compound	symmetry	case	functional	remark	difference in adsorption energy (H minus CO) calculated with the RPBE functional [eV]
YMgAu2Sn2	P-4m2	slab: large	RPBE	+0.46 eV on another face	0.92